Simulation summary

According to HSE06, CuGa4AlTe8 (P-42m, No. 111) has a calculated maximum gap around the Fermi energy of 1.013 eV and a calculated E_LUMO − E_HOMO of 1.013 eV.
At the HSE06 level, the (010) surface of HgZn4S3Te2 (Cm) (4.1 Å film) shows an ionization potential (IP) of 6.23 eV.
According to HSE06, Sb_Ti in macedonite (lead(II) titanate) (1 in 8) (remark: doubtful: it relaxed to a cell whose proportions differ from the given one's by over 8%) has a calculated maximum gap around the Fermi energy of 1.684 eV, a calculated E_LUMO − E_HOMO of 1.684 eV, a net μ_spin per cell of 1 Bohr magnetons and a max. atomic spin moment ms of 0.684 Bohr magnetons.
At the r2SCAN+rVV10 level, V_P^0 (site 3 of 3) in Ga8NP7 (R3, No. 146) (32-atom cell, from the pure elements) shows an energy of formation of 1.92 eV.